Computed values

According to DFT-PBE, Ti8Si5Ge3 [C2/m] (-3% biaxial strain in the (100) plane, other dimensions held) (remark: doubtful: the average over energy may be far from the value at the Fermi level itself, and can even change the other way) has a near-Fermi-level density of states (DOS, window half-width ≈ 0.4 eV) of 0.531 states/eV per atom.